HSE06@PBE predicts that hexagonal Zn2Sn3O8 (P63mc) (-2% biaxial strain in the (0001) plane) has a calculated lowest direct bandgap of 3.439 eV.
DFT-PBEsol gives tetragonal TiNbO4 (P-4m2) (at 1.5 GPa) an a of 3.442 Å, a length of lattice vector c of 5.048 Å, a mass density of 5.686 g/cc, a mean NN distance of 1.959 Å, a shortest bond length from Ti to its first coordination sphere of 1.959 Å and a maximum first-shell Ti–neighbour separation r_max of 1.959 Å.